Computed values

HfSn2SiO8 (Immm), (001) surface, 10.0 Å film by r2SCAN+D3(BJ) → ionization energy 7.03 eV
cesium tribromide (CsBr$_3$) (No. 62), (010) face, 13.1-Å-thick slab by WC → ionization energy 6.13 eV
Sc$_2$Ga$_3$AlN$_6$(010) surface (No. 65), 6.4-Å-thick slab by TM → ionization energy 3.72 eV
RbInPo(001) surface (No. 63), 5.5-Å-thick slab by HSEsol (remark: doubtful: this k-mesh is coarse for a metal) → ionization energy 3.69 eV
Ag$_2$Cr$_2$SnS$_6$(010) surface (No. 12), 10.7-Å-thick slab by HSE06 → ionization energy 6.28 eV
VPt$_3$S$_3$Se$_5$ (No. 8), two-dimensional structure, 1 layer thick by r2SCAN (remark: doubtful) → ionization energy 5.57 eV
Ca$_2$PbSnO$_6$, (010)-oriented slab, approximately 12 Å thick, indexed in the ordered unit cell, with S on the outermost O sites by HSE12 → ionization energy 7.63 eV
caesium selenide (Cs$_2$Se) (No. 43), (010) face, 19.2-Å-thick slab by PBEsol → ionization energy 2.63 eV
NbO$_2$I, two-dimensional structure by PBEsol → ionization energy 5.63 eV
BaHfSe3 (Cmcm), (001) surface, 5.2 Å film by r2SCAN → ionization energy 4.90 eV
scandium triiodide (ScI$_3$), two-dimensional structure by r2SCAN+D3(BJ)-ATM → ionization energy 6.54 eV
AgAlSe2 (P42/m), (101) surface, 8.6 Å film by HSE06 → ionization energy 6.45 eV
Ga$_2$AlAs$_3$(100) surface (No. 5), 6.0-Å-thick slab by PBEsol+D3 → ionization energy 5.08 eV
PbSnSSe(10$\bar{1}$0) surface (No. 166), 6.0-Å-thick slab by HSE06 → ionization energy 5.14 eV
Hg2SeTe (Pmn21), (110) surface, 8.0 Å film by optB88-vdW → ionization energy 5.34 eV
CuCd$_2$InSe$_4$(010) surface (No. 8), 6.3-Å-thick slab by HSE06 → ionization energy 5.46 eV
RhSbS (P213), (001) surface, 9.0 Å film by sX-LDA → ionization energy 5.30 eV
Te2Se, neutral Te vacancy (3-fold site) in a sheet, 48-atom cell by r2SCAN (remark: doubtful) → ionization energy 5.75 eV
B$_3$PAsSb(010) surface (No. 8), 8.5-Å-thick slab by PBEsol+D3(BJ) → ionization energy 5.19 eV
Cs$_5$CuSb$_2$(11$\bar{2}$0) surface (No. 166), 9.5-Å-thick slab by r2SCAN+rVV10 → ionization energy 2.24 eV
Hf$_2$Ti$_2$SnS$_{10}$, Te atom occupying a S lattice site (Te$_{S}$) (next to 1 Sn and 2 Ti) in a sheet, on 1 of 30 sublattice sites by PBEsol → ionization energy 6.01 eV
magnesium orthogermanate (Mg$_2$GeO$_4$) (No. 70), (001) face, 5.4-Å-thick slab by r2SCAN+D3(BJ)-ATM → ionization energy 6.89 eV
lead(IV) oxide (PbO$_2$) (No. 58), (010) face, 12.5-Å-thick slab by rev-vdW-DF2 → ionization energy 7.91 eV
Ga$_6$PAs$_5$(100) surface (No. 5), 6.0-Å-thick slab by r2SCAN+SOC → ionization energy 5.35 eV
RbTiSe$_2$(001) surface (No. 15), 5.5-Å-thick slab by r2SCAN+rVV10 → ionization energy 4.49 eV
antifluorite rubidium monoxide(110) surface (No. 225), 14.2-Å-thick slab by HSE06 → ionization energy 2.72 eV
Hf$_4$ZrS$_5$Se$_5$ (No. 8), two-dimensional structure, 1 layer thick by rVV10 → ionization energy 5.90 eV
InGa$_2$Al$_3$P$_6$(100) surface (No. 5), 17.6-Å-thick slab by PBEsol → ionization energy 5.57 eV
GaAl4PSb4 (Imm2), (100) surface, 6.4 Å film by r2SCAN → ionization energy 5.26 eV
CrI3 (R-3), sheet, 2 layers by rVV10 → ionization energy 5.84 eV
PdBiSe(001) surface (No. 198), 6.4-Å-thick slab by r2SCAN+SOC → ionization energy 4.78 eV
ThOHCl (No. 166), two-dimensional structure, 3 monolayers by LDA → ionization energy 7.83 eV